{"compound": "Ba2BiNbO6 (barium bismuth niobium oxide)", "space_group": "P4/mmm, tetragonal", "system": "pressurized to 2.5 GPa", "method": "r²SCAN", "relative volume variation [%]": -1.808}
{"compound": "ZrSi (zirconium monosilicide)", "space_group": "Cmmm, orthorhombic", "method": "LDA", "electronic density of states near the Fermi level (within about 0.2 eV) [states/eV per atom]": 0.483}
{"compound": "Bi2SeTe2", "system": "sheet", "method": "PET-OMat-S (machine-learned potential)", "lowest zone-centre optic mode frequency (negative when imaginary) [cm-1]": 34.35}
{"compound": "CdAl2Bi2", "space_group": "Cmmm", "method": "MACE-MPA-0 (machine-learned potential)", "heat of formation [eV/atom]": 0.23}